{"compound": "Ga3B2As4Sb", "space_group": "R3m", "system": "(11-20) surface, 7.7 Å film", "method": "AM05", "remark": "doubtful: it includes the strain energy of another functional's geometry", "surface energy γ [J m-2]": 0.33}
{"compound": "Ti3AlN4", "space_group": "P3m1", "system": "(11-20) surface, 8.0 Å film", "method": "PBE", "remark": "doubtful: it includes the strain energy of another functional's geometry", "surface energy γ [J m-2]": 1.51}
{"compound": "W2MoSi6(110) surface", "space_group": "Fmmm, No. 69", "system": "3.9 Å film", "method": "PBE", "remark": "doubtful: it includes the strain energy of another functional's geometry", "surface energy γ [J m-2]": 2.60}
{"compound": "2H-copper gallium oxide(11-20) surface", "space_group": "P6_3/mmc, No. 194", "system": "4.5 Å film", "method": "SevenNet-l3i5 (machine-learned potential)", "surface energy γ [J m-2]": 0.90}
{"compound": "fcc nickel(001) surface", "system": "3.5 Å film", "method": "PBE", "surface energy γ [J m-2]": 2.17, "observed": "Ni (Fm-3m): mean surface energy = 2.385 J/m² (high temperature, printed temperature unit doubtful)"}
{"compound": "VZn3", "space_group": "Pm-3m", "system": "(111) surface, 8.7 Å film", "method": "AM05", "surface energy γ [J m-2]": 2.37}
{"compound": "cubic lithium sulfide(110) surface", "system": "10.1 Å film", "method": "rSCAN", "surface energy γ [J m-2]": 0.58}
{"compound": "Ga2GeTe", "space_group": "R3m", "system": "(11-20) surface, 6.2 Å film", "method": "MACE-MPA-0 (machine-learned potential)", "surface energy γ [J m-2]": 0.43}
{"compound": "hexagonal tungsten disilicide(0001) surface", "space_group": "P6_222, No. 180", "system": "13.3 Å film", "method": "PW91", "remark": "doubtful: it includes the strain energy of another functional's geometry", "surface energy γ [J m-2]": 1.83}
{"compound": "Sn4As3(10-11) surface", "space_group": "R-3m, No. 166", "system": "10.6 Å film", "method": "PBEsol", "surface energy γ [J m-2]": 0.58}
{"compound": "Ga3Al2P3As2(11-20) surface", "space_group": "R3m, No. 160", "system": "5.8 Å film", "method": "PBE", "remark": "doubtful: it includes the strain energy of another functional's geometry", "surface energy γ [J m-2]": 0.76}
{"compound": "Ni2Ge", "space_group": "P63/mmc", "system": "(11-20) surface, 6.0 Å film", "method": "MACE-MPA-0 (machine-learned potential)", "surface energy γ [J m-2]": 1.37}
{"compound": "Ti3O5", "space_group": "Cmcm", "system": "(001) surface, 5.0 Å film", "method": "r2SCAN", "remark": "doubtful: it includes the strain energy of another functional's geometry", "surface energy γ [J m-2]": 1.08}
{"compound": "zinc-blende CdS", "space_group": "F-43m", "system": "(110) surface, 14.4 Å film", "method": "Stillinger-Weber (force field)", "surface energy γ [J m-2]": 0.92}
{"compound": "BaTaS3(10-10) surface", "space_group": "P6_3/mmc, No. 194", "system": "5.9 Å film", "method": "PET-OMat-S (machine-learned potential)", "surface energy γ [J m-2]": 0.19}
{"compound": "löllingite-type ruthenium diarsenide(100) surface", "system": "11.0 Å film", "method": "PET-OMat-S (machine-learned potential)", "surface energy γ [J m-2]": 1.80}
{"compound": "NiAs-type titanium monosulfide(10-10) surface", "system": "11.0 Å film", "method": "r2SCAN", "surface energy γ [J m-2]": 1.15}
{"compound": "monoclinic LaTaO4", "space_group": "P21/c", "system": "(001) surface, 7.6 Å film", "method": "PBEsol", "surface energy γ [J m-2]": 0.92}
{"compound": "211 MAX phase Ti2AlC(11-20) surface", "system": "6.1 Å film", "method": "PBE", "surface energy γ [J m-2]": 2.39}
{"compound": "La3Sc(0001) surface", "space_group": "P6_3/mmc, No. 194", "system": "5.7 Å film", "method": "PBE", "remark": "doubtful: it includes the strain energy of another functional's geometry", "surface energy γ [J m-2]": 0.72}
{"compound": "Cr3Te4(001) surface", "space_group": "C2/m, No. 12", "system": "18.4 Å film", "method": "PET-OMat-S (machine-learned potential)", "surface energy γ [J m-2]": 0.77}
{"compound": "zinc sulfide (ZnS)", "space_group": "R3m, No. 160", "system": "(11-20) slab, 9.6 Å film", "method": "PBEsol+D3(BJ)", "remark": "doubtful: it includes the strain energy of another functional's geometry", "surface energy γ [J m-2]": 0.84}
{"compound": "phi-AgIn2(101) surface", "space_group": "I4/mcm, No. 140", "system": "10.8 Å film", "method": "revPBE", "remark": "doubtful: it includes the strain energy of another functional's geometry", "surface energy γ [J m-2]": 0.32}
{"compound": "HfZr2N3(010) surface", "space_group": "Immm, No. 71", "system": "6.8 Å film", "method": "LDA", "remark": "doubtful: it includes the strain energy of another functional's geometry", "surface energy γ [J m-2]": 1.86}